Computed values

clean (110) facet of RuAl, ordered monolayer of the amine C12H27N (R-NH2 → RNH2*, R = dodecyl), 3.99 molecules per square nanometre, with 1 in the computational cell
functional: r2SCAN+rVV10 on rev-vdW-DF2 geometries
remark: this kind of calculation missed its lab check; r2SCAN+rVV10's magnetism here may be an artefact; such changes were mostly too negative
WF shift vs. uncoated substrate: -2.68 eV

clean (10-10) facet of GaN, ordered monolayer of the phosphonic acid C10H6F17O3P (R-PO(OH)2 → RPO3H* + H*, R = 1H,1H,2H,2H-perfluorodecyl, H* on a surface anion), 2.43 molecules per square nanometre, with 2 in the computational cell
functional: rev-vdW-DF2
remark: this kind of calculation missed its lab check; such changes were mostly too negative; protons moved, so the layer isn't quite the equation's product
ΔWF upon coating (vacuum-level offset, band bending not included): 1.27 eV

bare NiAl(110), ordered monolayer of the amine C8H19N (R-NH2 → RNH2*, R = octyl), 4.33 molecules per nm², 1 per cell
functional: rev-vdW-DF2
remark: this kind of calculation missed its lab check; such changes were mostly too negative
WF shift vs. uncoated substrate: -2.92 eV

clean (100) facet of MgO, ordered monolayer of the amine C18H39N (R-NH2 → RNH2*, R = octadecyl), 3.79 molecules per square nanometre, with 1 in the computational cell
functional: r2SCAN+rVV10 on rev-vdW-DF2 geometries
remark: this kind of calculation missed its lab check; such changes were mostly too negative
ΔWF upon coating (vacuum-level offset, band bending not included): -1.30 eV

clean β-Ga₂O₃(010), ordered monolayer of the amine C18H39N (R-NH2 → RNH2*, R = octadecyl), 1.46 molecules per square nanometre, with 1 in the computational cell
functional: r2SCAN+rVV10 on rev-vdW-DF2 geometries
remark: this kind of calculation missed its lab check; such changes were mostly too negative
ΔWF upon coating (vacuum-level offset, band bending not included): -1.01 eV

H-capped Si(110) (every first-layer Si bearing a single H), ordered monolayer of the alkene C6H12 (Si-H* + R-CH=CH2 → Si-CH2CH2R*, R = butyl), 3.19 molecules per square nanometre, with 2 in the computational cell
functional: BEEF-vdW on rev-vdW-DF2 geometries
remark: this kind of calculation missed its lab check; such changes were mostly too negative
ΔWF upon coating (vacuum-level offset, band bending not included): -0.54 eV

clean W(110) single-crystal surface, ordered monolayer of the sulfonic acid C18H38O3S (R-SO3H → RSO3* + ½ H2, R = octadecyl), 4.04 molecules per square nanometre, with 2 in the computational cell
functional: BEEF-vdW on rev-vdW-DF2 geometries
remark: this kind of calculation missed its lab check; such changes were mostly too negative; its size may be too small, as electrons may leak into the layer
WF shift vs. uncoated substrate: -3.19 eV

clean Al(111) single-crystal surface, ordered monolayer of the alcohol C10H5F17O (R-OH → RO* + ½ H2, R = 1H,1H,2H,2H-perfluorodecyl), 3.63 molecules per square nanometre, with 1 in the computational cell
functional: r2SCAN+rVV10 on rev-vdW-DF2 geometries
remark: this kind of calculation missed its lab check; such changes were mostly too negative; a thicker slab binds a little more weakly
WF shift vs. uncoated substrate: 0.02 eV

bare TiN(100), ordered monolayer of the amine C10H6F17N (R-NH2 → RNH2*, R = 1H,1H,2H,2H-perfluorodecyl), 2.8 molecules per nm², 1 per cell
functional: optB88-vdW on rev-vdW-DF2 geometries
remark: this kind of calculation missed its lab check; such changes were mostly too negative; noisy by about 0.05 eV
WF shift vs. uncoated substrate: -0.30 eV

clean Ta(110) single-crystal surface, ordered monolayer of the phosphonic acid C11H25O3P (R-PO(OH)2 → RPO3H* + ½ H2, R = undecyl), 4.35 molecules per square nanometre, with 1 in the computational cell
functional: r2SCAN+rVV10 on rev-vdW-DF2 geometries
remark: this kind of calculation missed its lab check; such changes were mostly too negative
WF shift vs. uncoated substrate: -2.69 eV

bare rutile TiO2(110), ordered monolayer of the sulfonic acid C6H6O3S (R-SO3H → RSO3* + H*, R = phenyl, H* on a surface anion), 5.23 molecules per nm², 2 per cell
functional: r2SCAN+rVV10 on rev-vdW-DF2 geometries
remark: this kind of calculation missed its lab check; sensitive to the slab's thickness; such changes were mostly too negative; not every molecule is bonded to the surface; protons moved, so the layer isn't quite the equation's product
ΔWF upon coating (vacuum-level offset, band bending not included): -0.45 eV

clean Ni(111) single-crystal surface, ordered monolayer of the carboxylic acid C12H24O3 (R-COOH → RCOO* + ½ H2, R = 11-hydroxyundecyl), 3.85 molecules per square nanometre, with 1 in the computational cell
functional: optB88-vdW on rev-vdW-DF2 geometries
remark: this kind of calculation missed its lab check; such changes were mostly too negative; noisy by about 0.05 eV
WF shift vs. uncoated substrate: -0.76 eV

bare WC(0001), ending in W, ordered monolayer of the carboxylic acid C7H6O2 (R-COOH → RCOO* + ½ H2, R = phenyl), 3.42 molecules per nm², 1 per cell
functional: r2SCAN+rVV10 on rev-vdW-DF2 geometries
remark: this kind of calculation missed its lab check; such changes were mostly too negative
WF shift vs. uncoated substrate: -1.88 eV

unpassivated (10-10) face of wurtzite ZnO, ordered monolayer of the phosphonic acid C2H7O3P (R-PO(OH)2 → RPO3H* + H*, R = ethyl, H* on a surface anion), 2.39 molecules per square nanometre, with 2 in the computational cell
functional: optB88-vdW on rev-vdW-DF2 geometries
remark: this kind of calculation missed its lab check; such changes were mostly too negative; protons moved, so the layer isn't quite the equation's product
ΔWF upon coating (vacuum-level offset, band bending not included): -0.18 eV

clean (10-10) facet of AlN, ordered monolayer of the thiol C10H5F17S (R-SH → RS* + H*, R = 1H,1H,2H,2H-perfluorodecyl, H* on a surface anion), 2.16 molecules per square nanometre, with 1 in the computational cell
functional: r2SCAN+rVV10 on rev-vdW-DF2 geometries
remark: this kind of calculation missed its lab check; such changes were mostly too negative
ΔWF upon coating (vacuum-level offset, band bending not included): -0.60 eV

clean Nb(110) single-crystal surface, ordered monolayer of the thiol C8H18S (R-SH → RS* + ½ H2, R = octyl), 4.34 molecules per square nanometre, with 1 in the computational cell
functional: rev-vdW-DF2
remark: this kind of calculation missed its lab check; such changes were mostly too negative
WF shift vs. uncoated substrate: -2.13 eV